First-principles data

SnSeTe, sheet by DFT-PBEsol (remark: doubtful) -> work function Φ 5.32 eV
tetragonal NiBF5 (P4/n, tetragonal) by PBE+U -> cell length a 6.415 Å, c 3.899 Å
Sn4S5Te2Se, isolated sheet, in-plane strain: +0.5%, biaxial by DFT (LDA) (remark: doubtful) -> work function Φ 5.19 eV
tetragonal perovskite SRO (I4/mcm, tetragonal), under biaxial strain of -0.8% in the (001) plane by DFT-PBEsol -> strain perpendicular to the (001) plane 0.674 %